Simulation summary

Q: What does rev-vdW-DF2 give for adsorbed CH3CH2CH2CH2 on Ir(100)?
A: The minimum adsorbate–surface C–Ir distance is 2.13 Å, the C–C bond length in the adsorbate is 1.52 Å and the intramolecular C–H bond length of the adsorbed species is 1.15 Å.